Calculated properties

1. In₂SeS (P-3m1): PBE+D3(BJ) bulk modulus 28 GPa
2. Al₃PAs₂ (I-4m2), same cell size and shape as Ga₃PAs₂: DFT-PBE bulk modulus 71 GPa